{"compound": "cubic ZnS (F-43m) with Ga on 6.25% of the Zn sites (1.6×10²¹ cm⁻³)", "system": "periodic array of neutral dopants, at the undoped r2SCAN lattice, no spin-orbit coupling", "method": "TASK on r²SCAN geometries", "remark": "not checked against measurements", "mean energy of the minority-spin Ga s level in the conduction band (above the valence band edge) [eV]": 3.84, "bottom of the minority-spin Ga s level in the conduction band (above the valence band edge) [eV]": 3.58, "top of the minority-spin Ga s level in the conduction band (above the valence band edge) [eV]": 3.90, "filling of the minority-spin Ga s level in the conduction band [%]": 0.0, "share on Ga of the minority-spin Ga s level in the conduction band [%]": 44}